According to r²SCAN, triclinic ordered Ta0.5Nb0.5WMo4 (P-1, No. 2) (under biaxial strain of +2.4% in the (100) plane) has a calculated energy gap of 0.00 eV.

At the r²SCAN level, orthorhombic Ta4ZrNbW2Co4 (Amm2, No. 38) (under biaxial strain of -0.75% in the (001) plane) shows a calculated energy gap of 0.00 eV.

At the CAM-B3LYP level, tetragonal AgIn2PSe2 (I-4m2, No. 119) (+1% (001) biaxial strain, out-of-plane dimension fixed) shows a calculated energy gap of 3.36 eV.

According to HSE, orthorhombic Be2CdSSe2 (Cmc2_1, No. 36) (at the lattice parameters of Be2ZnSSe2) has a calculated energy gap of 3.85 eV.

According to HSE, tetragonal MgBeSe2 (I-42d, No. 122) has a calculated energy gap of 3.68 eV.

According to GGA-PBEsol, monoclinic ordered NaGaSe0.5Te1.5 (C2, No. 5) has a calculated energy gap of 1.51 eV.

At the HSE level, tetragonal InAl2N3 (I-4m2, No. 119) shows a calculated energy gap of 2.97 eV.

At the HSEsol+SOC level, MoPtAl2 (P4/mmm) (-3% biaxial strain in the (001) plane) shows a calculated energy gap of 0.00 eV.

At the HSE level, monoclinic NaAlSnTe2Se2 (C2, No. 5) shows a calculated energy gap of 2.39 eV.

According to HSE, rhombohedral ordered Mg0.25Zn0.75S0.5Se0.5 (R-3m, No. 166) (at the lattice parameters of MgCd3S2Se2) has a calculated energy gap of 0.38 eV.

According to HSE, triclinic LaTeO3F (P-1, No. 2) has a calculated energy gap of 5.09 eV.

At the DD-PBE0 level, trigonal ordered In0.5Ga0.5Se (P3m1, No. 156) (at 2 GPa) shows a calculated energy gap of 1.19 eV.

At the HSE level, hexagonal NbZr2 (P6/mmm, No. 191) (at the lattice parameters of HfZr2) shows a calculated energy gap of 0.00 eV.

At the GGA-PBEsol level, rhombohedral ordered In0.6Al0.4P0.8Sb0.2 (R3m, No. 160) (under biaxial strain of +4.5% in the (0001) plane) shows a calculated energy gap of 0.00 eV.

At the HISS level, trigonal Rh3NiGa2 (P-3m1, No. 164) ([0001], [11-20] shear strain component = +2.25%) shows a calculated energy gap of 0.00 eV.

According to GGA-PBEsol, tetragonal BaGaAlTe4 (P4/nbm, No. 125) has a calculated energy gap of 0.80 eV.

At the GGA-PBEsol level, tetragonal AuAsO4 (I-4, No. 82) shows a calculated energy gap of 1.99 eV.

According to DSH, Fr4ZnAs2 (R-3m) has a calculated energy gap of 1.33 eV.

According to r²SCAN, tetragonal Ta8In (I4/mmm, No. 139) has a calculated energy gap of 0.00 eV.

At the HSE level, tetragonal ordered SrAuGe0.5Si0.5 (P4mm, No. 99) shows a calculated energy gap of 0.00 eV.

According to HSE, orthorhombic ordered Cd0.2Mg0.8S0.4Se0.6 (Imm2, No. 44) has a calculated energy gap of 3.04 eV.

At the HSE level, trigonal Rb3ClBr2 (P-3m1, No. 164) (at the lattice parameters of Cs3ClBr2) shows a calculated energy gap of 5.10 eV.

At the HSE level, NaTbO2 (I41/amd) (+1% biaxial strain in the (001) plane, other dimensions held) shows a calculated energy gap of 4.58 eV.

At the DSH+SOC level, Sc4N2O3 (C2/m) shows a calculated energy gap of 3.84 eV.